Calculations on VCoSi (F-43m) with MACE-MPA-0 (machine-learned potential) yield a shear modulus (Hill average) of 73.24 GPa, a Young's modulus (Hill average) of 195.1 GPa, an elastic constant C11 of 286.5 GPa, an elastic constant C12 of 146.4 GPa, an elastic constant C44 of 75.47 GPa and a Poisson's ratio (Hill average) of 0.332.
Calculations on CoCuBaAs2 (I-4m2, tetragonal) with PET-OMat-S (machine-learned potential) yield a shear modulus (Hill average) of 27.63 GPa, a Young's modulus (Hill average) of 71.58 GPa, an elastic constant C11 of 114.7 GPa, an elastic constant C12 of 25.02 GPa, an elastic constant C13 of 47.19 GPa and an elastic constant C33 of 65.37 GPa.
With vdW-DF-C09, we obtain for zinc-blende indium nitride (remark: doubtful) a shear modulus (Hill average) of 46.21 GPa, a Young's modulus (Hill average) of 123.2 GPa, an elastic constant C11 of 154.0 GPa, an elastic constant C12 of 108.2 GPa, an elastic constant C44 of 73.73 GPa and a Poisson's ratio (Hill average) of 0.334.
Calculations on Mg3Cd3Te5S (P31m) with PET-MAD-S 1.6+D3(BJ) (machine-learned potential) yield a shear modulus (Hill average) of 13.95 GPa, a Young's modulus (Hill average) of 37.66 GPa, a highest zone-centre vibration of the computed cell of 316.2 cm⁻¹ and an energy of mixing from MgCdS2 and MgCdTe2 in the P3m1 structure of 3.332 meV/atom.